First-principles data

compound & case & functional & remark & result \\
\hline
Ir-Ir contact between fcc (111) faces with interfacial N at 12.1 at/nm² & listed from the bottom up, close-packed rows parallel, the two leads aligned & r²SCAN & an idealized interface & mean net atomic charge of interlayer N (Bader analysis) -0.87 e; closest N-Ir approach 1.96 Å \\
reaction 15 Ni2Si(s) + Ni(Me-amd)2(g) → Ni31Si12(s) + Si3N4(s) + 7/2 C(s) + 9/2 CH4(g) & Me-amd: N,N'-dimethylacetamidinate & rev-vdW-DF2 & this method missed its lab check, putting depositions too far uphill & ΔE$_{rxn}$ (electronic) -8.43 eV; free energy change of the reaction at 200 °C, 1 bar of each gas -10.27 eV; free energy change of the reaction at 300 °C, 1 bar of each gas -10.58 eV; free energy change of the reaction at 400 °C, 1 bar of each gas -10.87 eV \\
low-density amorphous structure of InGaZnO$_{4}$ at 5.53 grams per cubic centimetre & Ga atom (bonded to 4 O; 2.51 Å from the defect) at an O vacancy holding two H (charge +2; as one H on metal and a hydroxyl; the missing O was bonded to 2 In and 1 Zn; nearest metals In at 2.1 Å, In at 2.1 Å, Zn at 2.6 Å, Zn at 3.6 Å and Zn at 3.6 Å) & r²SCAN & such values missed their lab check; a learned potential made the glass & ⁷¹Ga quadrupolar coupling constant C_Q -18.1 MHz; asymmetry parameter of the nuclear quadrupole interaction 0.23 \\
GaN:Zn,Nb (4.17 and 2.08 cat%, respectively), layered hexagonal structure with the layers fixed flat & stress-free, one quasi-random Ga45Zn2NbN48 cell & r²SCAN & not checked against measurements & unit-cell edge length a 3.308 Å; lattice constant c 4.763 Å \\